Computed values

Sn-substituted HfO₂ with the tetragonal P42/nmc structure and an Sn cation fraction of 6.25%, fully relaxed, single Hf₃₀Sn₂O₆₄ SQS
functional: r²SCAN+rVV10
remark: not checked against measurements
computed energy gap (counting any defect levels): 4.77 eV

PtSe₂ monolayer on a polar CuInP₂Se₆ monolayer, PtSe₂(√3×√3)/polar layer(1×1), interlayer twist 30°, polar layer strained to commensurability, its Cu side at the interface, its dipole toward the interface
functional: r²SCAN+rVV10
remark: not checked against measurements
computed energy gap: 1.46 eV

Ruddlesden-Popper Sr₃Ti₂O₇ supercell (2 f.u.) in which Sn replaces 2 of the Ti atoms, energetically most favorable arrangement found, stress-free cell (P21/m)
functional: HSE06 on r²SCAN+rVV10 geometries
remark: not checked against measurements
computed energy gap: 5.04 eV

hexagonal Al₀.₆₇Sc₀.₃₃N (layered, basal planes fixed flat) with 6.25% Mg cation-site occupancy and a compensating N-site vacancy fraction of 2.08%, fully relaxed, single Al₂₉Sc₁₆Mg₃N₄₇ SQS
functional: DFT (LDA)
remark: the same calculation in HSE06 missed its lab check
computed energy gap (counting any defect levels): 0.38 eV

a (100) superlattice of rutile TiO2 and ZrO2, 3 and 3 cation planes in turn, stress-free, space group P2
functional: DFT (LDA)
remark: not checked against measurements
computed energy gap: 2.28 eV

ZB GaN containing 8.33% strontium and 8.33% zirconium (cation basis), fully relaxed, single Ga₄₀Sr₄Zr₄N₄₈ SQS
functional: r²SCAN+rVV10
remark: the same calculation in HSE06 missed its lab check
computed energy gap (counting any defect levels): 1.66 eV

polar orthorhombic (Pca21) ZrO₂ with Gd on 3.12% of the cation sites and Nb on 3.12% of the cation sites, zero pressure, single Zr₃₀GdNbO₆₄ SQS realization, uniform (no nucleation or domain walls) switching via Pbcm with through-plane O displacement past the cations
functional: HSE06 on r²SCAN+rVV10 geometries
remark: 4f levels left out
computed energy gap (at the transition state): 4.80 eV

Si-alloyed polar Pca2₁ HfO₂ with Si on 6.25% of cation sites, polar-phase (001) in-plane lattice, ε∥ = -3%, this phase in its lowest-energy epitaxial orientation, single quasirandom Hf₃₀Si₂O₆₄ supercell
functional: r²SCAN+rVV10
remark: not checked against measurements
computed energy gap (counting any defect levels): 4.84 eV